Computed values

Mo (molybdenum) in Im-3m, cleavage along a (100) plane doped with Ge at Mo sites, 2.52 Ge atoms/nm² (1 per 4 primitive surface cells), charge-neutral supercell, cleaved between atomic layers 1.58 Å apart
functional: r²SCAN+rVV10 on r²SCAN geometries
remark: not checked against measurements; r2SCAN probably overstates the clean faces' magnetism
change in rigid work of separation per Ge atom relative to the pure crystal: -2.26 eV
rigid-block cohesive strength estimated at the separation of maximum traction in r2SCAN: 40.8 GPa
relative change in maximum cleavage stress with respect to the pristine crystal, estimated at the separation where the r²SCAN traction peaks: -8.6 %